Computed values

OH-terminated amorphous SiO2 (4.1 OH nm⁻²), tricarbonyl(trimethylenemethane)ruthenium adsorbed on a full inhibitor layer of (dimethylamino)trimethylsilane (bound by SiMe3(NMe2) + H* → SiC3H9* + C2H7N; 2.8 per nm²), 1.45 nm² cell; transition-state theory on ωB97M-V//r²SCAN+rVV10 (remark: not checked against measurements; one patch of a glass that a learned potential made; the slab has a lower form; with estimated vibrations); log10[k_des,mol (s⁻¹)] at 150 °C: 11.8; log10[k_des,mol (s⁻¹)] at 250 °C: 12.9
bare W(110) surface, (cyclopentadienyl)tris(dimethylamido)hafnium adsorbed on a full inhibitor layer of ethanol (bound by EtOH → C2H5O* + ½ H2; 6.7 per nm²), 1.48 nm² cell; transition-state theory on rev-vdW-DF2//r²SCAN+rVV10 (remark: not checked against measurements; with estimated vibrations); log10[k_des,mol (s⁻¹)] at 150 °C: 12.5
a-Si3N4 with 4.3 NH2/nm² and 4.3 NH/nm², tricarbonyl(1,3-cyclohexadiene)ruthenium adsorbed on a full inhibitor layer of acetic acid (bound by AcOH + NH2* → C2H3O2* + NH3; 4.3 per nm²), 1.16 nm² cell; transition-state theory on HSE06-D3(BJ)//r²SCAN+rVV10 (remark: not checked against measurements; one patch of a glass that a learned potential made; the slab has a lower form; with estimated vibrations); log10[k_des,mol (s⁻¹)] at 250 °C: 11.9; log10[k_des,mol (s⁻¹)] at 350 °C: 12.9
OH-terminated amorphous HfO2 (6.7 OH nm⁻²), (cyclopentadienyl)tris(dimethylamido)hafnium adsorbed on a full inhibitor layer of acetylacetone (enol) (bound by Hacac + OH* → C5H7O2* + H2O; 3.3 per nm²), less one molecule per cell,, 1.19 nm² cell; transition-state theory on r²SCAN+rVV10 (remark: not checked against measurements; one patch of a glass that a learned potential made; with estimated vibrations); log10[k_des,mol (s⁻¹)] at 150 °C: 11.6
bare Cu(111), bis(ethylcyclopentadienyl)ruthenium adsorbed on a full inhibitor layer of methanesulfonic acid (bound by MeSO3H → CH3SO3* + ½ H2; 5.4 per nm²), 1.48 nm² cell; transition-state theory on rev-vdW-DF2//r²SCAN+rVV10 (remark: not checked against measurements; the reference layer relaxed to a lower form; with estimated vibrations); log10[k_des,mol (s⁻¹)] at 150 °C: 12.6
bare Mo(110), tetrakis(dimethylamido)hafnium adsorbed on a full inhibitor layer of butanethiol (bound by BuSH → C4H9S* + ½ H2; 5.9 per nm²), 1.54 nm² cell; transition-state theory on optB88-vdW//r²SCAN+rVV10 (remark: not checked against measurements; with estimated vibrations); log10[k_des,mol (s⁻¹)] at 150 °C: 10.8; log10[k_des,mol (s⁻¹)] at 250 °C: 12.4
H-passivated Si(100)-2×1 with each dimer atom bonded to one H, B2H6 adsorbed, 1.18 nm² cell; transition-state theory on optB88-vdW//r²SCAN+rVV10 (remark: not checked against measurements); log10[k_des,mol (s⁻¹)] at 150 °C: 12.4; log10[k_des,mol (s⁻¹)] at 250 °C: 12.8; log10[k_des,mol (s⁻¹)] at 350 °C: 13.1
bare TiN(100), TiCl4 adsorbed on a full inhibitor layer of butanethiol (bound by BuSH → C4H9S* + ½ H2; 5.6 per nm²), 1.78 nm² cell; transition-state theory on optB88-vdW//r²SCAN+rVV10 (remark: not checked against measurements; the reference layer relaxed to a lower form; with estimated vibrations); log10[k_des,mol (s⁻¹)] at 150 °C: 11.7; log10[k_des,mol (s⁻¹)] at 250 °C: 12.6
OH-terminated amorphous Al2O3 (7.2 OH nm⁻²), tetrakis(dimethylamido)hafnium adsorbed on a full inhibitor layer of acetic acid (bound by AcOH + OH* → C2H3O2* + H2O; 5.4 per nm²), less one molecule per cell,, 1.11 nm² cell; transition-state theory on r²SCAN+rVV10 (remark: not checked against measurements; one patch of a glass that a learned potential made; the reference layer relaxed to a lower form; the slab has a lower form; with estimated vibrations); log10[k_des,mol (s⁻¹)] at 150 °C: 11.3
bare Ru(0001) surface, (cyclopentadienyl)tris(dimethylamido)hafnium adsorbed on a full inhibitor layer of butylphosphonic acid (bound by BuPO3H2 → PC4H10O3* + ½ H2; 5.7 per nm²), 1.57 nm² cell; transition-state theory on rev-vdW-DF2//r²SCAN+rVV10 (remark: not checked against measurements; the reference layer relaxed to a lower form; with estimated vibrations); log10[k_des,mol (s⁻¹)] at 150 °C: 12.4
hydroxylated monoclinic ZrO2(-111), with 4.5 bridging OH per nm², MoCl5 adsorbed on a full inhibitor layer of trimethoxy(propyl)silane (bound by Si(nPr)(OMe)3 + H* → SiC5H13O2* + CH4O; 2.3 per nm²), 1.33 nm² cell; transition-state theory on optB88-vdW//r²SCAN+rVV10 (remark: not checked against measurements; with estimated vibrations); log10[k_des,mol (s⁻¹)] at 250 °C: 12.5